Calculated properties

## glassy Hf2Si2O5N2, reaction Si-O + H2 → Si-H + H-O of one molecule with one Si-O bond, at one 1.59 Å bond picked as typical, with the attacked Si bonded to 2 O and 2 N, and the leaving O to 1 Si and 1 Hf at an angle of 171° to the bond
r2SCAN+rVV10 results
remark: a learned potential made the glass
zero-point vibrational energy correction for the pre-reactive complex with respect to the separated molecule and glass: 0.09 eV

## rutile GeO2 (P42/mnm, #136), Zn on the Ge site (Zn_Ge), charge +1, spin 3/2, about C2h symmetry, nucleus: Zn with 6 O at 1.95 to 2.06 Å, part of the defect, 2.06 Å from the atom with the most spin
PBEsol on HSE06 geometries results
remark: another electronic state than HSE06's; not a gapped ground state in this method; the isotropic part lacks core polarization
⁶⁷Zn isotropic hyperfine interaction A_iso: -14.3 MHz
⁶⁷Zn anisotropic hyperfine constant b (A∥ = a + 2b): 0.53 MHz

## first transition state in the aqueous cleavage of the Si-O bond of Si(OH)3-OAl(OH)3⁻ (a cluster model of a silicate of Al) by H3PO4, 3 further explicit waters, etchant at 1 mol/L, associative path; at this point: Si-O forms
B3LYP-D4/C-PCM results
magnitude of the imaginary vibrational frequency: 151 cm-1

## TiO2 in the anatase structure with 1 Ti vacancy accompanying 4 Ti-site Sb per 16 formula units, space group P1, fully optimized lattice, most stable atomic arrangement found, axes referred to ideal anatase with a ≤ b
r2SCAN+rVV10 results
remark: not checked against measurements
a-axis length: 3.812 Å
unit cell parameter b: 3.839 Å
lattice constant c: 9.604 Å
volume per f.u.: 35.13 Å³
largest cell-angle deviation Δθ_max from 90°: 0.1 deg

## RuH2 on the Al/Ru-terminated (110) surface of RuAl
optB88-vdW//rev-vdW-DF2 results
remark: the same calculation in rev-vdW-DF2 missed its lab check; some starts fell apart, so it may be short-lived
formation energy using bulk ruthenium and the gas-phase H2 molecule as references: 0.83 eV

## substrate-free ZrO2 film 6 cation layers thick, cut parallel to the (101) plane of the tetragonal P42/nmc crystal, indices referred to a 3.6 × 3.6 × 5.2 Å cell, clean surfaces, 2 Nd substituting for Zr and 1 O vacancy per 45 Å² surface cell, dopants in the second cation layer from the surface
one-shot HSE06 on r2SCAN+rVV10 orbitals and geometries results
remark: not checked against measurements
E_sol(Nd), hexagonal Nd2O3 consumed, monoclinic ZrO2 released: -0.643 eV per Nd

## c-BN, O on the N site neighboring a vacant B site (O_N–Vac_B), charge +1, spin 3/2, about C3v symmetry, nucleus: B with 4 N at 1.53 to 1.57 Å, 1.53 Å from the atom with the most spin, mean of 3 alike
r2SCAN on HSE06 geometries results
remark: a state with opposed spins is lower; not HSE06's ground state; in a test radical the isotropic part was over 25% off the all-electron value
a_iso(¹¹B): -8.55 MHz
¹¹B anisotropic hyperfine constant b (A∥ = a + 2b): 1.03 MHz

## gaseous Si(NsBu2), name: (di-sec-butylamido)silicon
G0W0@ωB97X-D3(BJ)//ωB97X-D3(BJ) results
remark: not checked against measurements
binding energy of occupied level 19, counted from the highest, with levels of like energy grouped: 21.0 eV
binding energy of occupied level 20, counted from the highest, with levels of like energy grouped: 22.9 eV
binding energy of occupied level 21, counted from the highest, with levels of like energy grouped: 23.6 eV
binding energy of occupied level 22, counted from the highest, with levels of like energy grouped: 24.2 eV
binding energy of occupied level 23, counted from the highest, with levels of like energy grouped: 25.4 eV
binding energy of occupied level 24, counted from the highest, with levels of like energy grouped: 27.9 eV